First-principles data

crystal	symmetry	method	volumetric mass density [g/cm³]	energy above the convex hull of competing phases [meV per atom]	crystal binding energy relative to isolated atoms [eV atom⁻¹]	electronic DOS g(EF) [per eV per atom]
Sc2Ta3Ir5	P2/m	r²SCAN	16.36	58	7.54	0.45
ZrMoO4	P2_1/c, No. 14	r²SCAN	6.07	43	6.66	0.11